{"compound": "Ag1 Cl2 Cu1", "space_group": "#166", "method": "PBE+D3", "remark": "doubtful: it includes the strain energy of another functional's geometry", "heat of formation [eV atom⁻¹]": -0.4}